{"compound": "Ti-Ni-Rh compound Ti8NiRh3", "space_group": "P4/mmm", "method": "r2SCAN meta-GGA", "unscreened Drude plasma energy [eV]": 3.64, "minimum unscreened ħω_p over polarizations [eV]": 2.31, "position of the lowest plasmon resonance [eV]": 11.36, "percentage of solar radiation absorbed by an opaque slab [%]": 39, "luminous transmittance of a 10 nm thick film [%]": 15, "hyperbolic window width [eV]": 0.00}
{"compound": "Ca-Ag-Al compound Ca6Ag5Al", "space_group": "Immm", "method": "r2SCAN meta-GGA", "unscreened Drude plasma energy [eV]": 4.83, "minimum unscreened ħω_p over polarizations [eV]": 4.16, "position of the lowest plasmon resonance [eV]": 10.31, "−Re(ε)/Im(ε) at a wavelength of 633 nm": 0.84, "percentage of solar radiation absorbed by an opaque slab [%]": 30, "luminous transmittance of a 10 nm thick film [%]": 52}
{"compound": "LaNiPdSi2", "space_group": "I-4m2", "method": "r2SCAN meta-GGA", "unscreened Drude plasma energy [eV]": 4.82, "minimum unscreened ħω_p over polarizations [eV]": 4.30, "position of the lowest plasmon resonance [eV]": 14.62, "percentage of solar radiation absorbed by an opaque slab [%]": 44, "luminous transmittance of a 10 nm thick film [%]": 38, "hyperbolic window width [eV]": 0.00}
{"compound": "Sr-Rh-Ag compound SrRhAg", "space_group": "Imma", "method": "r2SCAN meta-GGA", "unscreened Drude plasma energy [eV]": 3.30, "minimum unscreened ħω_p over polarizations [eV]": 2.75, "position of the lowest plasmon resonance [eV]": 21.36, "−Re(ε)/Im(ε) at a wavelength of 633 nm": 0.06, "percentage of solar radiation absorbed by an opaque slab [%]": 42, "luminous transmittance of a 10 nm thick film [%]": 26}